Computed values

GAM predicts that Al2In4SbAs5 in P3m1 has an elastic stiffness coefficient c44 of 22.46 GPa, a ν (Hill average) of 0.245, an empirically estimated Vickers hardness of 3.929 GPa, an aggregate compressional wave velocity VP of 4.051 km s⁻¹, a vt (polycrystal) of 2.353 km s⁻¹ and an elastic Debye temperature θD of 250.9 K.
mTASK predicts that CdZnNaKSbP in P3m1 has a CBM effective mass of 0.13 m0.